{"formula": "N vacancy near the pseudomorphic Al0.5Ga0.5N/GaN(0001) interface", "case": "4.2 Å inside GaN from its Ga-polar (0001) interface with Al0.5Ga0.5N (interface 1), bonded to 4 Ga", "xc": "HSE06 hybrid DFT", "remark": "one site in one model; this method missed its lab check", "trap energy ET − EV for the +3/+1 transition, with respect to the GaN valence band [eV]": 0.47, "(+3/+1) charge transition level below the CBM of GaN [eV]": 2.74, "trap energy ET − EV for the +3/+1 transition, with respect to the Al0.5Ga0.5N valence band [eV]": 0.90, "(+3/+1) charge transition level below the CBM of Al0.5Ga0.5N [eV]": 3.24, "trap energy ET − EV for the +1/0 transition, with respect to the GaN valence band [eV]": 3.11, "(+1/0) charge transition level below the CBM of GaN [eV]": 0.11}
{"formula": "an N vacancy near the interface of Al2O3 on GaN(0001)", "case": "4.1 Å into the GaN from interface 1, the Ga face, (0001), of GaN against Al2O3", "xc": "r2SCAN meta-GGA", "remark": "one site in one model; the same calculation in HSE06 missed its lab check", "trap energy ET − EV for the +1/0 transition, with respect to the GaN valence band [eV]": 2.29}
{"formula": "N vacancy close to the GaN(1-100)/SiO2 interface", "case": "1.8 Å into the GaN from interface 2, site bonded to 4 Ga", "xc": "TASK", "remark": "one site in one model; the defect moves or rebonds away from this site; a charge may be bound only by the small cell; the same calculation in HSE06 missed its lab check", "trap energy ET − EV for the +3/+1 transition, with respect to the GaN valence band [eV]": 0.74}
{"formula": "a Ga vacancy near the interface of Al2SiO5 on GaN(0001)", "case": "1.5 Å into the GaN from interface 2, the N face, (000-1), of GaN against Al2SiO5, at a site bonded to 4 N", "xc": "HISS", "remark": "one site in one model; the same calculation in HSE06 missed its lab check", "trap energy ET − EV for the -1/-2 transition, with respect to the GaN valence band [eV]": 2.48}
{"formula": "a Ga vacancy near the interface of pseudomorphic Al0.25Ga0.75N on GaN(0001)", "case": "1.0 Å into the Al0.25Ga0.75N from interface 2, the N face, (000-1), of GaN against Al0.25Ga0.75N, at a site bonded to 4 N", "xc": "HISS", "remark": "one site in one model; a metastable level in HSE06; the defect moves or rebonds away from this site; not converged with the cell's size; the same calculation in HSE06 missed its lab check", "trap energy ET − EV for the +3/+2 transition, with respect to the GaN valence band [eV]": 1.33}
{"formula": "V_N near the Si3N4/GaN interface on the polar faces of GaN", "case": "3.7 Å into amorphous Si3N4 from interface 2 (N face, (000-1), of GaN), site bonded to 3 Si", "xc": "r2SCAN meta-GGA", "remark": "one site in one model; the glass itself may hold the carrier; includes a wider rearrangement of the stack; the carrier is trapped on other atoms nearby; not converged with the cell's size; the same calculation in HSE06 missed its lab check", "trap energy ET − EV for the +1/0 transition, with respect to the GaN valence band [eV]": 0.84}